CH3–Si(111) with one CH3 on every atop site, band of the symmetric C-H stretch of CH3 bonded to Si (9 modes per cell), 1.2 nm² supercell | r²SCAN+rVV10 | harmonic freq. (intensity-weighted avg.): 3024 1/cm | anharmonicity-corrected wavenumber (Morse model): 2897 1/cm | harmonic wavenumber with deuterium substituted for hydrogen: 2169 1/cm
alpha-quartz silica, pair made of N incorporated on the O sublattice and Zr incorporated on the Si sublattice, charge +2, C1 symmetry, local vibrational mode: the only one, mainly a stretch of O-N | RPBE at r²SCAN's lattice (remark: its lab check passed, but had no case like this; may lie within the host's longitudinal optical band) | harmonic wavenumber: 1231 1/cm